Formula  Symmetry  Theory  Result
LiAlI4  I-4  DFT (PBEsol)  elastic stiffness coefficient c13 6.25 GPa; elastic stiffness coefficient c33 11.20 GPa; elastic stiffness coefficient c44 5.82 GPa; Poisson's ratio (Hill) 0.265; v_L (polycrystal) 1.655 km s⁻¹; polycrystalline transverse sound velocity 0.936 km s⁻¹
Sc2ZnAl  P4/mmm  DFT (PBEsol)  elastic stiffness coefficient c13 71.15 GPa; elastic stiffness coefficient c33 108.2 GPa; elastic stiffness coefficient c44 86.93 GPa; Poisson's ratio (Hill) 0.255; v_L (polycrystal) 5.994 km s⁻¹; polycrystalline transverse sound velocity 3.438 km s⁻¹
Ga5P3Sb2  I-4m2  DFT (PBEsol)  elastic stiffness coefficient c13 49.24 GPa; elastic stiffness coefficient c33 106.4 GPa; elastic stiffness coefficient c44 49.75 GPa; Poisson's ratio (Hill) 0.251; hardness (Vickers, empirical estimate) 6.210 GPa; v_L (polycrystal) 5.024 km s⁻¹
Nb2GaP  R-3m  DFT (PBEsol)  elastic stiffness coefficient c13 118.7 GPa; elastic stiffness coefficient c33 190.5 GPa; elastic stiffness coefficient c44 89.20 GPa; Drude plasma energy ħω_p averaged over directions 4.582 eV; Drude plasma frequency for light polarized in the basal plane 4.469 eV; ω_p ∥ c 4.798 eV
RbNaCdSnCl6  R3  DFT (PBEsol)  elastic stiffness coefficient c13 20.45 GPa; elastic stiffness coefficient c33 31.78 GPa; elastic stiffness coefficient c44 8.89 GPa; Poisson's ratio (Hill) 0.356; v_L (polycrystal) 3.407 km s⁻¹; polycrystalline transverse sound velocity 1.609 km s⁻¹
ZnAt2  P-3m1  DFT-LDA  elastic stiffness coefficient c13 10.65 GPa; elastic stiffness coefficient c33 28.70 GPa; elastic stiffness coefficient c44 5.36 GPa; Poisson's ratio (Hill) 0.310
BeZn3S4  P-4m2  DFT (PBEsol)  elastic stiffness coefficient c13 66.56 GPa; elastic stiffness coefficient c33 120.0 GPa; elastic stiffness coefficient c44 53.24 GPa; Poisson's ratio (Hill) 0.294; v_L (polycrystal) 5.930 km s⁻¹; polycrystalline transverse sound velocity 3.206 km s⁻¹
YMn2SiP  I4mm  DFT (PBEsol)  elastic stiffness coefficient c13 108.0 GPa; elastic stiffness coefficient c33 228.4 GPa; elastic stiffness coefficient c44 109.0 GPa; largest local magnetic moment (spin contribution) 1.611 μB; Poisson's ratio (Hill) 0.263; v_L (polycrystal) 6.840 km s⁻¹
LiBaBi  P63/mmc  DFT (PBEsol)  elastic stiffness coefficient c13 19.16 GPa; elastic stiffness coefficient c33 39.31 GPa; elastic stiffness coefficient c44 25.99 GPa; Poisson's ratio (Hill) 0.193; v_L (polycrystal) 3.152 km s⁻¹; polycrystalline transverse sound velocity 1.944 km s⁻¹
BeZn4S5  I-4m2  HISS  elastic stiffness coefficient c13 67.92 GPa; elastic stiffness coefficient c33 125.2 GPa; elastic stiffness coefficient c44 56.11 GPa; Poisson's ratio (Hill) 0.288; v_L (polycrystal) 6.047 km s⁻¹; polycrystalline transverse sound velocity 3.297 km s⁻¹
MgSc2O  R3m  DFT (PBEsol)  elastic stiffness coefficient c13 36.28 GPa; elastic stiffness coefficient c33 154.9 GPa; elastic stiffness coefficient c44 11.00 GPa; Drude plasma energy ħω_p averaged over directions 3.255 eV; Drude plasma frequency for light polarized in the basal plane 3.693 eV; ω_p ∥ c 2.125 eV
ZrInSn2  P4/mmm  DFT (PBEsol)  elastic stiffness coefficient c13 72.54 GPa; elastic stiffness coefficient c33 105.9 GPa; elastic stiffness coefficient c44 47.72 GPa; Drude plasma energy ħω_p averaged over directions 6.313 eV; Drude plasma frequency for light polarized in the basal plane 6.238 eV; ω_p ∥ c 6.460 eV
MoAg2Cu  I4/mmm  DFT (PBEsol)  elastic stiffness coefficient c13 153.3 GPa; elastic stiffness coefficient c33 213.4 GPa; elastic stiffness coefficient c44 86.71 GPa; Drude plasma energy ħω_p averaged over directions 3.248 eV; Drude plasma frequency for light polarized in the basal plane 3.336 eV; ω_p ∥ c 3.062 eV
Ga2Al3N5  R3m  DFT (PBEsol)  elastic stiffness coefficient c13 84.38 GPa; elastic stiffness coefficient c33 420.0 GPa; elastic stiffness coefficient c44 97.07 GPa; Poisson's ratio (Hill) 0.258; hardness (Vickers, empirical estimate) 17.12 GPa; v_L (polycrystal) 8.842 km s⁻¹
RbAlSi  P-6m2  GAM  elastic stiffness coefficient c13 3.16 GPa; elastic stiffness coefficient c33 47.27 GPa; elastic stiffness coefficient c44 11.61 GPa; Poisson's ratio (Hill) 0.216; v_L (polycrystal) 4.986 km s⁻¹; polycrystalline transverse sound velocity 3.000 km s⁻¹
Ti3PtCo2  P4/mmm  DFT (PBEsol)  elastic stiffness coefficient c13 164.3 GPa; elastic stiffness coefficient c33 290.3 GPa; elastic stiffness coefficient c44 65.66 GPa; largest local magnetic moment (spin contribution) 0.460 μB; Poisson's ratio (Hill) 0.362; v_L (polycrystal) 5.411 km s⁻¹